When Ta at the Σ3 (111)[1-10] symmetric tilt grain boundary in bcc W (1.44 solute atoms per nm²) is calculated with GGA-PBEsol (remark: the same calculation in r2SCAN missed its lab check), the segregation energy from its most stable site in bulk W (negative if bound) (most stable site) is -0.14 eV.